Compound; Symmetry; Functional; Calculated energy gap including spin-orbit interaction [eV]
Ti3Ni12Sb; P4/mmm, #123; DFT (r2SCAN); 0.00
Ba2ScPt4Ga3; P-4m2; DFT (r2SCAN); 0.00
Hf5VSi4; P4/m, #83; DFT (r2SCAN); 0.00
Ac2CuRuO6; I4/m, #87; DFT (r2SCAN); 0.00
Bi2ZnF11; Ibam, #72; hybrid DFT (HSE06); 0.00
La4PdPtI2; P2/m, #10; r2SCAN+rVV10; 0.00
ZrRuPtZn; F-43m, #216; DFT (r2SCAN); 0.00
CaIrSn; P-62m, #189; DFT (r2SCAN); 0.00
La4AuBr5; C2/m, #12; hybrid DFT (HSE06); 0.00
K4TlLa3S8; R-3m; hybrid DFT (HSE06); 1.21
LaThVN4; Cmcm, #63; DFT (r2SCAN); 0.00
Ti6IrPt; Pm-3, #200; DFT (r2SCAN); 0.00
PuNiAsN; P4/nmm, #129; DFT (r2SCAN); 0.00
Hf3O; R-3c, #167; DFT (r2SCAN); 0.00
Ta3Nb2W; P21/m; DFT (r2SCAN); 0.00
ordered CaTa0.5Nb0.5N2; P2/m, #10; hybrid DFT (HSE06); 0.00